Computed values

compound  case  method  result
gaseous Bi(NMe2)⁻  doublet, anion of: (dimethylamido)bismuth  ωB97X-D3(BJ)  d(Bi–N) 2.185 angstrom
gaseous Bi(NMe2)2  name: bis(dimethylamido)bismuth  ωB97X-D3(BJ)  Bi–N interatomic distance (central atom to ligand) 2.112 angstrom; N-Bi-N bond angle 91 degrees